Q: What does DD-RSH-CAM give for magnesium incorporated on the titanium sublattice in cubic strontium titanium oxide?
A: The shortest Mg–O bond length, q = 0 is 1.93 Å, the distance of the Mg atom from the lattice site, charge 0 is 0.22 Å, the shortest Mg–O bond length, q = -2 is 2.04 Å and the distance of the Mg atom from the lattice site, charge -2 is 0.00 Å.

Task: estimate the binary-encounter-Bethe (BEB) theory on Hartree-Fock orbitals with an ωB97M-V threshold result for gaseous ZrS (name: zirconium monosulfide) (remark: not checked against measurements; its ionization threshold is unsure; Hartree-Fock's electronic state may differ from DFT's; a ground state's spin is unsure; spin-contaminated).
Answer: total electron-impact ionization cross section at 8 eV 0.517 Å², total electron-impact ionization cross section at 10 eV 1.65 Å², total electron-impact ionization cross section at 12 eV 3.46 Å², total electron-impact ionization cross section at 15 eV 5.69 Å², total electron-impact ionization cross section at 20 eV 8.12 Å² and total electron-impact ionization cross section at 30 eV 10.4 Å²

Task: estimate the rev-vdW-DF2 on r²SCAN+rVV10 geometries result for one Fe atom on free-standing pristine monolayer 1T-PtS2 (remark: the same calculation in r2SCAN+rVV10 missed its lab check).
Answer: E_ads at the most favorable site, referenced to the isolated atom, positive for binding 3.17 eV and transition-state energy for penetration relative to the free atom -1.40 eV

Task: estimate the r²SCAN-D4//PBE0-D3(BJ) result for the gas-phase reaction Ir(hfac)(CO)2 → Ir(hfac)(CO) + CO (hfac: hexafluoroacetylacetonato) (remark: not checked against measurements).
Answer: reaction enthalpy for bond cleavage at 298 K 310.8 kJ/mol

Q: What does r²SCAN + T-matrix and Boltzmann transport give for hafnium incorporated on the gallium sublattice in rhombohedral IGZO (ZnInGaO4) (space group R3m) (ordered cell, defect charge +1, defect density 1e20 cm⁻³, scattering by free carriers not included) (remark: this method missed its lab check on dopants that give free carriers; the defect's scattering is probably a little low; the real, disordered material conducts heat much less well)?
A: The in-plane (⊥ c) lattice thermal conductivity at 300 K is 22.7 W/m·K and the κL ∥ c at 300 K is 17.5 W/m·K.

Q: What does r2SCAN give for an O atom (bonded to 3 In; 2.89 Å from the defect) at interstitial H (charge -1; as H on metal; nearest metals In at 1.8 Å, Ga at 1.9 Å, Zn at 3.3 Å, In at 3.4 Å and In at 3.4 Å) in amorphous In-Ga-Zn-O (In:Ga:Zn = 2:2:1) (remark: such values missed their lab check; a learned potential made the glass; usually not the lowest form at this charge; includes a lasting rearrangement of the glass)?
A: The ¹⁷O NMR quadrupolar coupling parameter C_Q is 3.81 MHz and the asymmetry ηQ of the quadrupole coupling tensor is 0.46.

Q: What does r²SCAN+rVV10 give for the reaction SnH4(g) + H* → SnH3* + H2(g) (exchange with a surface group; the two bonds swap partners) at a surface Si atom that is rebonded to a step on hydrogen-covered silicon (001)-2×1 surface containing rebonded SB steps (4.73 nm² simulation cell)?
A: The formed Sn-Si bond length in the final state (FS) is 2.57 Å.

Q: What does ωB97M-V//r²SCAN+rVV10 give for GaEt3 adsorbed on β-Si3N4(0001) with 6.0 OH and 6.0 NH per nm² (associative (non-dissociative) adsorption at 0.67 nm⁻²) (remark: not checked against measurements; the surface is metastable, as it has a lower form)?
A: The Ead (negative values indicate attraction to the surface) is -1.01 eV.